Si(100)-(2×1), with one H on each dimer atom, after replacing 1.7 H per nm² by F (1.18 nm² cell) was studied in r2SCAN+rVV10 (remark: from a provisional projection), where its mean ICOHP of the intact back bonds to Si before the modification (surface Si bonded to 1 F of the added atoms) equals -5.35 eV and its mean ICOHP of the intact back bonds to Si after the modification (surface Si bonded to 1 F of the added atoms) equals -5.48 eV.